Simulation summary

crystal & case & method & remark & result \\
\hline
AlH₃Cl* → AlH₃* + Cl* on Ir(111) & - & rev-vdW-DF2 & the barrier may be far too high, as the path may not begin at the reactant's lowest pose & aluminum-chlorine distance in the activated complex (bond being broken) 3.03 Å; magnitude of the imaginary frequency at the transition state in the rigid-slab approximation 89 1/cm; q_Bader(ads) at the TS 0.65 e; change in forward activation energy on including zero-point energy -0.02 eV \\
molecular N₂ interstitial defect in amorphous InGaO (In/Ga = 1/5) & relative to N₂ gas with EF at the conduction band minimum, for a void-adjacent site whose q = 0 configuration is molecular N₂ with neither N metal-bound & DD-PBE0 & a learned potential made the glass; not checked against measurements; without dispersion; one site in one model & defect formation energy, q = 0 1.53 eV \\
interfacial N at coincident Mo(110)/TiN(001) & 0.84 nm² of interface per solute atom, surface cell ratio 12:10, relative rotation 26.2°, residual TiN strain -1.9% / -4.1% & r2SCAN & this method missed its lab check; an idealized interface, with no sites tried inside the TiN; the fracture surfaces are metastable & Δ(2γ_int) per solute atom in the Rice-Wang model, solute on the Mo fracture surface (negative = embrittling) -0.29 eV; change in ideal work of separation per area, solute remaining on the Mo surface -0.06 J m-2 \\
substitutional Ni at the Si site 2.1 Å below the Ru/Si-terminated CsCl-type RuSi(110) surface & - & RPBE on rescaled rev-vdW-DF2 geometries & the same calculation in rev-vdW-DF2 missed its lab check on pure metals & E_sub (Ni replacing Si, vs. solid Si and FM solid Ni) 1.34 eV; E_seg (vs. equivalent site 4.2 Å deep, negative when this site is preferred) -0.03 eV \\
bond-breaking step that turns adsorbed CH₃CH₂CH₂C into adsorbed CH₃CH₂CHC plus hydrogen adatom on Co/Si-terminated CoSi(100) & - & r2SCAN+rVV10//rev-vdW-DF2 & not checked against measurements; the slab's lower magnetic state isn't used & ΔrE for separately adsorbed species 0.50 eV \\
Ge-doped t-Hf₀.₅Zr₀.₅O₂ (P42/nmc, 3.12% Ge on cation sites) & zero stress, one Zr₁₆Hf₁₅GeO₆₄ special quasirandom structure (SQS) & r2SCAN+rVV10 & not checked against measurements & BH 197 GPa; shear modulus G (VRH) 66 GPa \\
gaseous MnCp & name: (cyclopentadienyl)manganese & CCSD(T)//ωB97X-D3(BJ) & not checked against measurements & EA (vertical) 0.53 eV; adiabatic EA 0.63 eV; E(neutral) − E(anion) at the anion's equilibrium geometry 1.29 eV \\
antipolar orthorhombic Pbca Hf₀.₅Zr₀.₅O₂ with an erbium cation fraction of 6.25% and a compensating oxygen-vacancy concentration of 1.56% of O sites & zero stress, one Hf₁₅Zr₁₅Er₂O₆₃ special quasirandom structure (SQS) & r2SCAN+rVV10 & - & effective coordination of O atoms 3.4; average length of bonds to O 2.142 Å \\